Calculations on N on O's site in amorphous InGaZnO4 of low density (5.24 g/cm³) (at an O site originally bonded to Ga at 1.81 Å, Ga at 1.85 Å, Zn at 2.01 Å, Fermi level at the conduction band minimum, against ½N2 and ½O2) with HISS (remark: a learned potential made the glass; not checked against measurements, and a related check on crystals missed; one site in one model; may include the glass's own relaxation; includes a lasting rearrangement of the glass) yield a formation energy of the defect in the -1 charge state of 3.89 eV. Calculations on oxygen vacancy near the a-HfO₂/a-InGa₃Zn₂O₈ interface (0.9 Å from interface 2 in a-HfO₂, coordinated by 2 Hf and 1 Zn, E_F at the a-InGa₃Zn₂O₈ VBM, chemical potential referenced to O₂ molecules) with HSE06 (remark: one site in one model; not converged with the cell's size; a lower structure may be missing; not checked against measurements) yield a formation energy, charge state +2 of -1.98 eV. With RPBE//rev-vdW-DF2, we obtain for SiClI on the Si/Ti-terminated C54 TiSi₂(131) surface (a < b < c setting) (remark: the same calculation in rev-vdW-DF2 missed its lab check) a formation energy (gas-phase reference states: HCl, SiH₄, HI, H₂) of -2.80 eV. Calculations on Ti(HN(CH3)2)(N(CH3)2)N adsorbed on N/Ti-terminated TiN(100) with RPBE//rev-vdW-DF2 (remark: the same calculation in rev-vdW-DF2 missed its lab check) yield a formation energy relative to Ti(s), CH₄(g), NH₃(g) and H₂(g) of 3.95 eV. Calculations on Cl on O's site in amorphous In-Ga oxide (In:Ga = 1:2) (at an O site originally bonded to Ga at 1.86 Å, Ga at 1.87 Å, Ga at 2.06 Å, Fermi level at the conduction band minimum, against ½Cl2 and ½O2) with HISS (remark: a learned potential made the glass; not checked against measurements; one site in one model; includes a lasting rearrangement of the glass) yield a formation energy of the defect in the +1 charge state of 1.87 eV and a formation energy of the defect in the -1 charge state of 3.11 eV. Calculations on interstitial oxygen in amorphous indium gallium oxide (In:Ga = 1:5) (at a site where it rests at charge 0 as a peroxide ion, with O bonded to Ga at 1.88 Å, In at 2.13 Å, and O bonded to Ga at 1.96 Å, Ga at 1.98 Å, Fermi level at the conduction band minimum, against ½O2) with HISS (remark: a learned potential made the glass; not checked against measurements, and a related check on crystals missed; one site in one model) yield a formation energy of the defect in the 0 charge state of 0.91 eV and a formation energy of the defect in the -2 charge state of -2.58 eV. Calculations on atomic C adsorbed on Co/Si-terminated CoSi(100) precovered with 15.4 Si per nm² (1.17 nm² cell) with r2SCAN+rVV10//rev-vdW-DF2 (remark: the same calculation in rev-vdW-DF2 missed its lab check on clean surfaces; the surface itself rearranges; the slab's lower magnetic state isn't used) yield an E_f (vs. CH₄(g), H₂(g)) of 1.55 eV and a change in adsorption energy relative to the clean surface (positive = weaker binding) of -1.23 eV. With DD-PBE0, we obtain for the N-for-O substitution in amorphous Ga-Zn oxide with 1 Ga to every 5 Zn (O site, original bond lengths 1.84 Å (Ga) and 1.96, 2.06, 2.15 Å (Zn), Fermi energy at the CBM, relative to ½N₂ and ½O₂) (remark: a learned potential made the glass; not checked against measurements, and a related check on crystals missed; a single hole may be bound too weakly; one site in one model) a formation energy of the defect in the 0 charge state of 4.72 eV.